DFT results

Task: estimate the r²SCAN+rVV10 result for orthorhombic LiMg2InSe4 in #31.
Answer: heat of formation -1.24 eV/atom

Task: estimate the HSE06 result for SrCuScTe3 in Cmcm.
Answer: computed direct band gap 1.21 eV

Q: What does r2SCAN give for monoclinic KV5S8 in #8?
A: The net magnetization is 0.14 μ_B/atom.

Q: What does PBE give for monoclinic Ca2MnSbO6 in #14?
A: The computed VBM–CBM gap is 0.71 eV.